| formula | functional | lowest optical phonon frequency at Γ (imaginary shown as negative) [cm⁻¹] | relative permittivity ε$_r$ (electronic contribution, averaged over directions) | direction-averaged n(0) |
|---|---|---|---|---|
| orthorhombic silver aluminate | r²SCAN | 48.98 | 3.854 | 1.963 |